Computed values

Calculations on the vacancy–nitrogen complex (V$_{Si}$–N$_{i}$) in titanium disilicide (Cmcm) (Si vacancy at Wyckoff 4c, nearest Si neighbor at 2.38 Å) with r²SCAN + defect scattering theory (remark: not checked against measurements) yield a Δρ$_{0}$,avg/c in the dilute limit of 41.2 μΩ cm per at.%, a residual resistivity increase per at.% of defects along [100], dilute limit of 29.6 μΩ cm per at.%, a b-axis residual resistivity per atomic percent in the dilute limit of 65.7 μΩ cm per at.% and a specific residual resistivity along the c axis (dilute limit) of 28.3 μΩ cm per at.%.
With rev-vdW-DF2, we obtain for Nb in place of one Si atom in the top plane of the Si-terminated TaSi2(10-12) surface (remark: this method missed its lab check on pure metals) a Nb_Si defect formation energy with chemical potentials from solid Nb and solid Si of 1.83 eV and a segregation energy relative to the equivalent site 4.2 Å below the surface (negative if this site is favored) of -0.02 eV.
With ωB97M-V/SMD//B3LYP-D4, we obtain for the aqueous oxidation of the Si-Ge bond of Si(OH)2-Ge on an edge of a ten-atom cage cut from silicon and capped with H, as on a (100) face, with Si elsewhere (a cluster model of SiGe) by H2O2 (3 further explicit waters, etchant at 1 mol/L, multistep oxidation) (remark: this method missed its lab check; the change with temperature is unreliable; ωB97M-V's barriers for Ge and SiGe are far above those from measured etch rates) a Gibbs free energy of activation ΔG‡ at 80 °C for the greatest climb from the reactants or any previously reached minimum of 91.5 kJ mol⁻¹ and a log10(k$_{Eyring}$/s⁻¹) per bond at 80 °C with 1 mol/L etchant of -0.7.
Calculations on an O atom (bonded to 3 In and 1 Zn; 3.58 Å from the defect) at an O vacancy (charge +2; the missing O was bonded to 4 In; nearest metals In at 2.0 Å, In at 2.3 Å, In at 2.3 Å, In at 2.4 Å and Ga at 3.8 Å) in amorphous 2:3:1 indium-gallium-zinc oxide with r2SCAN (remark: such values missed their lab check; a learned potential made the glass; includes a lasting rearrangement of the glass) yield an oxygen-17 quadrupolar coupling C_Q of 1.35 MHz and a quadrupolar asymmetry of 0.73.
With r²SCAN on HSE06 geometries, we obtain for the gallium–carbon complex (GaAl–CO) in α-aluminum(III) oxide (R$\bar{3}$c) (charge +1, spin 1/2, about C1 symmetry, nucleus: Al with 5 O at 1.87 to 2.01 Å and 1 C at 1.94 Å, 1.94 Å from the atom with the most spin) (remark: this charge is never the stable one) an e²qQ/h of ²⁷Al of -12.3 MHz and a N↑ − N↓ in the atom's Voronoi cell of -0.002 electrons.
Calculations on a C atom (bonded to H and 2 O) of intact adsorbed HCOOH on clean Cu(100) (adsorbate coverage of 0.99 per nm²) with RPBE ΔSCF on r²SCAN+rVV10 geometries (remark: not checked against measurements) yield a C 1s CLS after adding the surface's pre-adsorption work function (ref. C bonded to H and 2 O in HCOOH gas) of -3.63 eV.
Calculations on the gas-phase ion-pair formation e⁻ + GeCl4(NH3) → GeCl3(NH3)⁺ + Cl⁻ + e⁻ with CCSD(T)//ωB97X-D3(BJ) (remark: not checked against measurements) yield a 0 K thermochemical threshold energy of 6.27 eV.
With PBEsol, we obtain for the band of the C-H stretch of CH bonded to two C and Ru (the higher in wavenumber of 2 such; 7 modes per cell) at the reacting site after the step Ru(EtCp)2 → C14H17Ru* + H* (Ru(EtCp)2 dissociates at a C-H bond of an ethyl's CH3) on Ir(111) with a (2×2) O adlayer at quarter-monolayer coverage in fcc hollows (simulation cell of 1.0 nm²) (remark: not checked against measurements; the product may have lower forms) an out-of-plane IR intensity per cell of 7.5 km/mol.
Calculations on the recoil ejection of OSiCl3 from the surface of α-quartz SiO2(0001) with 9.7 geminal silanols per nm², then modified (OH replaced by Cl: 9.7 per nm²) (kick along the outward normal to the group OSiCl3 as a whole, which has 1 O-Si bond to the surface and whose O lies 2.95 Å below the highest atom, 1.44 nm² cell at 0 K, one trajectory after a recoil of 21.11 eV) with r²SCAN molecular dynamics yield an increase in potential energy at t = 100.59 fs of 11.59 eV, an increase in potential energy at t = 122.88 fs of 9.86 eV and an increase in potential energy at t = 145.61 fs of 10.32 eV.
With scalar-relativistic MP2, we obtain for the isolated neutral Os–Hg diatomic system (lowest-energy state found, zero impact parameter, as a function of c.m. collision energy) (remark: not checked against measurements; lacks spin-orbit coupling, which matters here) a distance of closest approach at 30 eV of 1.571 Å and a distance of closest approach at 100 eV of 1.277 Å.
Calculations on a boron interstitial (B$_{i}$) in ordered Ga$_{0.875}$Al$_{0.125}$As (F$\bar{4}$3m) (alloy with an ordered atomic arrangement) with r²SCAN with HSE06 band edges (remark: a lower state may be missing; a further charge may be stable) yield a most positive stable charge state of 1 e and a q$_{min}$ (lowest stable charge state) of -1 e.
With ωB97X-D3(BJ), we obtain for the bimolecular oxidative-addition reaction between Ru(CH$_{2}$CHCHCH$_{2}$)(CO)$_{2}$(g) and H$_{2}$O(g) producing RuH(CH$_{2}$CHCHCH$_{2}$)(OH)(CO)$_{2}$(g) (remark: a species has a lower, rearranged form) a reaction entropy ΔS$_{r}$ (298 K, 1 bar) of -148.2 J/(mol K) and a ΔZPVE from reactants to products of 3.7 kJ mol⁻¹.
Calculations on antipolar orthorhombic Pbca ZrO$_{2}$ with 1.56% uncompensated O vacancies on the O sites (epitaxially constrained to the polar phase's -2% biaxially strained (111) plane, in its own most stable orientation, Zr$_{32}$O$_{63}$ cell) with HSE06 on r²SCAN+rVV10 geometries (remark: not checked against measurements) yield a HOMO energy relative to the polar Pca2_1 film, anion-aligned of -0.03 eV and a conduction-band offset relative to the polar Pca21 film (anion-aligned) of -0.04 eV.
With HSE06 ΔSCF on r²SCAN+rVV10 geometries, we obtain for an O atom (bonded to C; O-C 1.16 Å) of intact adsorbed dicobalt hexacarbonyl tert-butylacetylene on clean β-Si$_{3}$N$_{4}$(0001) surface (adsorbate coverage of 0.67 per nm²) (remark: its lab check passed, but had no case like this; the surface is metastable, as it has a lower form; partly dissociated, with a bond stretched by over 18%; at best metastable, as a reacted form is lower; a bond of the surface opens) an O 1s core-level binding energy (CLBE, from the surface's pre-adsorption vacuum level, aligned to one measured peak) of 537.79 eV.
Calculations on the reaction CHCHCC* → CHCC* + CH* on Si/Ti-terminated Ti5Si3(0001) with harmonic transition-state theory on r²SCAN+rVV10//rev-vdW-DF2 (remark: the same calculation in rev-vdW-DF2 missed its lab check on barriers; run without spin, with rev-vdW-DF2's change with spin added; the program warned about an electronic state; a much lower path may exist) yield a log10 of the forward rate constant in s⁻¹ at 200 °C of -3.5, a log10 of the forward rate constant in s⁻¹ at 300 °C of -0.6, a log10 of the forward rate constant in s⁻¹ at 400 °C of 1.4 and a log10 of the site-normalized backward rate constant in s⁻¹ at unit coverages, 300 °C of -9.6.
Calculations on a Ga atom (bonded to 4 O; 3.95 Å from the defect) at an O vacancy holding one H (charge +1; as H on metal; the missing O was bonded to 3 Ga; nearest metals Ga at 1.8 Å, Ga at 1.8 Å, Ga at 2.0 Å, Zn at 2.9 Å and Ga at 3.0 Å) in amorphous gallium-zinc oxide (5:1 Ga:Zn) with r2SCAN (remark: not checked against measurements; a learned potential made the glass; without the cell's charged background, about 0.2 eV higher per unit of positive charge; with the core hole its sign may differ) yield an initial-state contribution to the Ga 1s binding energy shift from the average over Ga atoms in the defect-free film of -0.09 eV and an initial-state Ga 1s core-level shift (CLS) from the same atom's binding energy in the pristine structure of -0.10 eV.